Calculated properties

## ScPd7Sb2 [No. 139]
DFT-r2SCAN results
density of states at the Fermi level: 0.28 per eV per atom

## BaV2As2 [I4/mmm]
DFT-r2SCAN results
density of states at the Fermi level: 0.42 per eV per atom

## PdSb2 [Pa-3]
DFT-r2SCAN results
density of states at the Fermi level: 0.29 per eV per atom

## Au2In3 [No. 194]
DFT-r2SCAN results
density of states at the Fermi level: 0.36 per eV per atom

## Ti2CoB2 [No. 65]
DFT-r2SCAN results
density of states at the Fermi level: 0.42 per eV per atom

## Zn7Ga3 [C2/m]
DFT-r2SCAN results
density of states at the Fermi level: 0.22 per eV per atom

## γ-Ag9In4
DFT-r2SCAN results
density of states at the Fermi level: 0.16 per eV per atom

## Ti6Nb2Bi [P21/m]
DFT-r2SCAN results
density of states at the Fermi level: 0.88 per eV per atom

## La2Ge2Te [No. 166]
r2SCAN+rVV10 results
density of states at the Fermi level: 0.41 per eV per atom

## Ba8Ni2Au [No. 12]
DFT-r2SCAN results
density of states at the Fermi level: 0.72 per eV per atom

## Au2PdSn [P4/mmm]
DFT-r2SCAN results
density of states at the Fermi level: 0.42 per eV per atom

## Mg7Bi [No. 187]
DFT-r2SCAN results
density of states at the Fermi level: 0.38 per eV per atom

## CaAg3Al5 [Cmcm]
DFT-r2SCAN results
density of states at the Fermi level: 0.25 per eV per atom

## Ni2Pt3Au [P4/mmm]
DFT-r2SCAN results
density of states at the Fermi level: 0.86 per eV per atom

## ScMn2CP [No. 63]
DFT-r2SCAN results
density of states at the Fermi level: 0.25 per eV per atom

## CoFeTi4S8 [No. 2]
DFT-r2SCAN results
density of states at the Fermi level: 0.40 per eV per atom

## Ta2Se2S [No. 11]
DFT-r2SCAN results
density of states at the Fermi level: 0.34 per eV per atom

## MnAuAl [No. 194]
DFT-r2SCAN results
density of states at the Fermi level: 0.27 per eV per atom

## MnSn [P6/mmm]
DFT-r2SCAN results
density of states at the Fermi level: 0.41 per eV per atom

## Ni3In2Sn [No. 191]
DFT-r2SCAN results
density of states at the Fermi level: 0.59 per eV per atom

## Ca3Pd7Zn2 [No. 166]
DFT-r2SCAN results
density of states at the Fermi level: 0.36 per eV per atom

## ScNi2Sb2 [No. 129]
DFT-r2SCAN results
density of states at the Fermi level: 0.48 per eV per atom

## NbV6W2 [No. 2]
DFT-r2SCAN results
density of states at the Fermi level: 1.05 per eV per atom

## Ba4Pt2Ag5 [P2/m]
DFT-r2SCAN results
density of states at the Fermi level: 0.30 per eV per atom

## Ag2TeO4 [No. 12]
DFT-r2SCAN results
density of states at the Fermi level: 0.053 per eV per atom

## HoIrSi3 [No. 107]
DFT-r2SCAN results
density of states at the Fermi level: 0.24 per eV per atom

## KThCu2P2 [P-3m1]
DFT-r2SCAN results
density of states at the Fermi level: 0.36 per eV per atom

## NbPd5Zn [No. 123]
DFT-r2SCAN results
density of states at the Fermi level: 0.19 per eV per atom

## V4Si2CN [No. 164]
DFT-r2SCAN results
density of states at the Fermi level: 0.66 per eV per atom

## PtZn5 [No. 189]
DFT-r2SCAN results
density of states at the Fermi level: 0.24 per eV per atom

## Ti3VZn2 [P4/mmm]
DFT-r2SCAN results
density of states at the Fermi level: 0.56 per eV per atom

## Ni2ZnGe2 [No. 164]
DFT-r2SCAN results
density of states at the Fermi level: 0.23 per eV per atom